[r²SCAN] K2Th(AsO4)2 (space group P21/c): electron effective mass along [010] = 0.53 m₀, electron m* at 9° relative to the c axis = 0.56 m₀, effective electron mass at 9° to the a* axis = 0.63 m₀
[r²SCAN] Ba3CaSb2O9 (space group P-3m1): electron effective mass in the ab plane = 0.28 m₀, electron effective mass along the c axis = 0.49 m₀